{"formula": "an extra Mg atom in amorphous Ni50Zr50", "case": "relaxed from the largest voids, mean over sites", "xc": "r2SCAN meta-GGA", "remark": "a learned potential made the glass", "electrons lost by Mg at the lowest-barrier hop's transition state (Bader analysis) [e]": 1.37, "Bader atomic volume of Mg at the saddle point of the lowest-barrier jump [Å³]": 6.8, "local moment on the Mg atom at the top of the lowest migration barrier [Bohr magnetons]": 0, "nearest-neighbour distance of Mg at the saddle point of the lowest-barrier hop [Å]": 2.46}
{"formula": "an extra Mg atom in amorphous SiOCN with 11% H", "case": "charge +2, mean over cells' lowest sites", "xc": "r2SCAN meta-GGA", "remark": "the glass is a bond-switching model", "Mg Bader charge [e]": 1.78, "total magnetization [Bohr magnetons]": 0.0}